formula & system & functional & remark & result \\
\hline
orthorhombic Hf0.5Zr0.5O2 between TiN(111) electrodes with 5.6 more O per nm² & F on O's site (1.3 Å outside the electrode's outer plane that the polarization points away from; nearest its centre are F at 0.0 Å, Zr at 2.2 Å and Ti at 2.3 Å) in a stack & PBEsol on r²SCAN geometries & atoms' shifts narrowly missed their lab check; one small model of the interface; the oxide has a head-to-head domain wall & defect-induced initial-state Zr 3d core-level shift for one atom 2.2 Å from the defect center 0.20 eV; change in Ti 2p binding energy on introducing the defect (initial-state model, 2-atom average at 2.3 Å from the defect centre) -0.18 eV; defect-induced initial-state Ti 2p core-level shift for one atom 2.4 Å from the defect center -0.26 eV; change in O 1s binding energy on introducing the defect (initial-state model, 2-atom average at 2.8 Å from the defect centre) 0.05 eV; defect-induced initial-state N 1s core-level shift for one atom 2.9 Å from the defect center 0.03 eV; change in O 1s binding energy on introducing the defect (initial-state model, 3-atom average at 2.9 Å from the defect centre) 0.08 eV \\
orthorhombic Hf0.5Zr0.5O2(100) on amorphous SiO2 & interstitial H (charge +1; 0.4 Å into the orthorhombic Hf0.5Zr0.5O2 from the interface; nearest its centre are H at 0.0 Å, O at 1.0 Å and O at 2.1 Å) in a stack & PBEsol on HSE06 geometries & atoms' shifts narrowly missed their lab check; one small model of the interface; the alloy is an ordered stand-in & defect-induced initial-state Zr 3d core-level shift for one atom 2.8 Å from the defect center 0.24 eV; defect-induced initial-state O 1s core-level shift for one atom 2.9 Å from the defect center 0.28 eV; defect-induced initial-state Hf 4f core-level shift for one atom 3.0 Å from the defect center 0.22 eV; defect-induced initial-state O 1s binding-energy shift for one atom 3.2 Å from the defect center (lower-valued of 2 site types at that distance) 0.24 eV; defect-induced chemical shift of the oxygen 1s binding energy (initial state, one atom, higher-valued of 2 environments at 3.2 Å from the defect centre) 0.32 eV; change in O 1s binding energy on introducing the defect (initial-state model, 2-atom average at 3.3 Å from the defect centre) 0.17 eV \\